First-principles data

a gallium dangling bond back-bonded to three nitrogen atoms near the interface of SiO2 on polar GaN faces (0.7 Å into the GaN from interface 1, the Ga face, (0001), of GaN against SiO2, total charge 0, reaction: Ga• + HCl → Ga-Cl + H) was studied in HISS (remark: one path at one site in one model; the released atom ends up bonded, not free; an end point may not be fully relaxed; the climb out of an intermediate well exceeds this barrier; more than one step, with one saddle converged; not checked against measurements), where its reverse barrier equals 0.39 eV.
The etch step (*O)3SiF + HF(g) + NH3(g) → (*O)2SiF2 + *OH + NH3(g) (HF breaking the Si-O back bond, with NH3 as the proton's relay) on amorphous SiO2 with 1.4 free OH per nm² (at the Si that starts bonded to F at 1.58, O at 1.63, O at 1.63 and O at 1.65 Å, whose 1.65 Å bond breaks, 1.45 nm² cell) was studied in HSE06-D3(BJ)//r²SCAN+rVV10 with a ωB97M-V cluster correction (remark: r2SCAN+rVV10 missed its lab check on barriers; a barrierless path may exist; a higher saddle may lie on the way; one patch of a glass that a learned potential made; one site of one small amorphous model; the saddle covers only a later part of the step; the saddle covers only part of the step; the surface is metastable, as it has a lower form), where its reverse barrier (from the adsorbed products) equals 1.27 eV.
Within HISS, threefold-coordinated Si atom bonded to two Si and one O, close to the SiO2/Si(001) interface (1.2 Å into the Si from interface 1, total charge 0, reaction: Si-H + HCl → Si-Cl + H2) (remark: one path at one site in one model; not checked against measurements) is found to have a reverse barrier of 2.36 eV.
Within rev-vdW-DF2//r²SCAN+rVV10, the etch step Cl(g) → Cl (on its neighbour Si), with none of the surface's bonds parted (the first reaction of Cl• near the Ge-Si back bond of (*Si)2(*SiCl)GeCl) on 2×1-reconstructed Si0.5Ge0.5(100) surface, one Cl per dimer atom (near the site: one Si atom starts bonded to Si at 2.35, Ge at 2.38, Ge at 2.40, Ge at 2.40 Å, 1.22 nm² cell) (remark: r2SCAN+rVV10 missed its lab check on barriers; another bond may react more easily; its electronic state is in doubt; one random arrangement of the alloy; semilocal DFT tends to lower or remove radicals' barriers; the etchant has already bound at the start; the saddle covers only part of the step; the saddle may be that of another motion) is found to have a reverse barrier of 0.22 eV.
The reaction CH3* + H* → CH4(g) (recombinative desorption) at the two atoms of the upper terrace's last dimer (Si-CH3 and Si-H) on (001)-oriented silicon with an otherwise bare 2×1 surface and rebonded SB step edges (4.73 nm² cell) was studied in RPBE//r²SCAN+rVV10 (remark: r2SCAN+rVV10 missed its lab check on barriers; its electronic state is in doubt; the steps were kept buckled, though a level form with spins is lower in some methods), where its reverse barrier (from the adsorbed products) equals 1.19 eV.
The ligand transfer O* + SF4 → O-SF3* + F*, which hands F to a top Co atom (originally bonded to 5 O) on bare CoO(100) surface (1.42 nm² cell) was studied in r²SCAN+rVV10 (remark: not checked against measurements; a higher saddle may lie on the way; includes a rearrangement of the surface), where its reverse barrier equals 0.33 eV.
Within r²SCAN+rVV10, the etch step HF(g) → F (on 3 Zn) + H (on 1 O), with the surface's O-Zn parted (HF splitting its H-F bond, starting over Zn and O) on fluorinated wurtzite ZnO(10-10), with 11.9 F per nm² (1.34 nm² cell) (remark: not checked against measurements; a higher saddle may lie on the way; a lower path may exist; the saddle covers only a later part of the step; the saddle covers only part of the step; the surface is metastable, as it has a lower form) is found to have a reverse barrier of 0.26 eV.
a normal In-O bond in the near-interface region of Al2O3 on cation-terminated In0.5Ga0.5As(001) (0.5 Å into the amorphous Al2O3 from interface 1, the upper cation-terminated (001) face of In0.5Ga0.5As against Al2O3, total charge 0, reaction: In-O + H2O → In-OH + H-O) was studied in RPBE (remark: one path at one site in one model; the products have a lower arrangement; not checked against measurements), where its reverse barrier equals 0.59 eV and its reaction energy (final less initial state) equals -0.13 eV.
an O vacancy near the interface of GeO2 on Ge(001) (0.6 Å into the amorphous GeO2 from interface 1, total charge 0, reaction: among the atoms of Ge-Ge + NH3, a step that breaks N-H and forms Ge-H) was studied in HSE (remark: one path at one site in one model; a more direct path may be much lower; an end point may not be fully relaxed; not checked against measurements), where its reverse barrier equals 0.35 eV.
Within RPBE//r²SCAN+rVV10, the etch step *In + *OH + HBr(g) → *In-Br + H2O(g) (HBr turning OH into H2O, with its Br going to In; once the site has reacted with 1 HBr) on adsorbate-free amorphous InGaZnO4 (1.16 nm² cell) (remark: not checked against measurements; one patch of a glass that a learned potential made; other bonds change too; the path doesn't form the gaseous product; the reference surface relaxed to a lower form) is found to have a reverse barrier (from the adsorbed products) of 1.41 eV.
a regular Ga-O bond near the interface of amorphous SiO2 on β-Ga2O3(-201) (0.0 Å into the β-Ga2O3 from interface 1, total charge 0, reaction: Ga-O + NH3 → Ga-NH2 + H-O) was studied in HISS (remark: one path at one site in one model; an end point may not be fully relaxed; the climb out of an intermediate well exceeds this barrier; more than one step, with one saddle converged; not checked against measurements), where its reverse barrier equals 0.11 eV.
a near-interface Si dangling bond with one O and two Si back-bonds at SiO2-covered Si0.75Ge0.25(001) strained to Si (0.7 Å into the Si0.75Ge0.25 from interface 2, total charge +1, reaction: Si-H → H in one of that atom's back bonds) was studied in HISS (remark: one path at one site in one model; the end is hardly a minimum; the same calculation in HSE06 missed its lab check), where its reverse barrier equals 0.03 eV.
The etch step *GaCl + HF(g) → *GaCl-F + H (on 1 N) (HF splitting its H-F bond) on GaN(0001) with three Cl for every four top Ga atoms (at a site where one Ga atom starts bonded to N at 1.94, N at 1.95, N at 1.97, Cl at 2.17 Å, 1.05 nm² cell) was studied in r²SCAN+rVV10 (remark: not checked against measurements; a barrierless path may exist; a higher saddle may lie on the way; the polar slab has an unscreened field; the saddle covers only a later part of the step; the saddle covers only part of the step), where its reverse barrier equals 0.57 eV.
The etch step CCl4(g) → CCl3 (on 2 Mg) + Cl (on 2 Mg), where the CCl3 is held only through its Cl, with no bond from its C to the surface (CCl4 breaking its C-Cl bond) on bare (100) surface of MgO (1.41 nm² cell) was studied in RPBE//r²SCAN+rVV10 (remark: not checked against measurements; a far lower form of the product probably exists; the saddle may be that of another motion), where its reverse barrier equals 0.05 eV.
Within ωB97M-V//r²SCAN+rVV10, the ligand transfer O* + COF2 → O-COF* + F*, which hands F to a top In atom (originally bonded to 5 O) on bare bixbyite In2O3(111) (1.78 nm² cell) (remark: not checked against measurements; a barrierless path may exist; a higher saddle may lie on the way; the saddle covers only a later part of the step; the saddle covers only part of the step) is found to have a reverse barrier of 0.04 eV.
The etch step (*N)2(*NH)Si(NH2) + HF(g) → (*N)(*NH)SiF(NH2) + *NH (HF breaking the Si-N back bond (to *N), with a neighbouring group of the surface as the proton's relay) on amorphous Si3N4 functionalized with NH2 (4.3/nm²) and NH (4.3/nm²) (at the Si that starts bonded to N at 1.71, N at 1.71, N at 1.81 and N at 1.85 Å, whose 1.85 Å bond breaks, 1.16 nm² cell) was studied in r²SCAN+rVV10 (remark: this method missed its lab check on barriers; a higher saddle may lie on the way; its edge-sharing tetrahedra may be unusually reactive; one patch of a glass that a learned potential made; one site of one small amorphous model; the saddle covers only a later part of the step; the saddle covers only part of the step; the surface is metastable, as it has a lower form), where its reverse barrier equals 2.24 eV.